Simulation summary

We ran HSEsol+SOC on Sc4Ag2CuAl (R-3m) and found that its volume per atom is 19 Å³ per atom.
We ran optB86b-vdW on C18H8N4O2 (C2/m, #12) (at p = 2 GPa) (remark: doubtful) and found that its CBM effective mass is 1.32 mₑ.
We ran DFT-PBEsol on Ni8Zn (I4/mmm, #139) and found that its polycrystalline transverse sound velocity is 3.226 km s⁻¹ and its Debye characteristic temperature from elastic data is 488.8 K.
When BaCdAsF (P4/nmm, #129) is calculated with DD-RSH-CAM, the calculated band gap Eg is 1.9 eV.
When niobium diarsenide (NbAs2) (C2/m, #12) (initial structure: C2) is calculated with DFT-r2SCAN, the bulk modulus is 135 GPa.
We ran r2SCAN+D3(BJ) on Pt2Se3 (R-3m, #166) (biaxially strained by -1% in the (0001) plane) and found that its density of states within about 0.2 eV of the Fermi energy is 0.237 states/eV per atom, its strain energy is 2.439 meV per atom and its direction-averaged in-plane stress σip (positive for tension) is -1.943 GPa.
We ran DFT-PBEsol on VFeGaC (P-3m1) and found that its formation energy per atom is -0.4 eV atom⁻¹.
When V3Al (Pm-3n) (+1.5% biaxial strain in the (001) plane) is calculated with DFT-PBEsol (remark: doubtful), the strain energy is -3.424 meV per atom.